Simulation summary

r²SCAN+rVV10 run on an O vacancy near the interface of amorphous SiO2 on monolayer MoS2, 3.5 Å into the amorphous SiO2 from interface 2, at a site bonded to 2 Si (remark: one site in one model; includes a wider rearrangement of the stack; not converged with the cell's size; the same calculation in HSE06 missed its lab check) finished: E(+2/0) − E_v, 1L-MoS2 = 0.05 eV